Calculated properties

* InHgO [P4/mmm]: PBE formation enthalpy -0.09 eV/atom
* tantalum niobium nitride (TaNb5N6) [P-6m2]: PBE formation enthalpy -1.14 eV/atom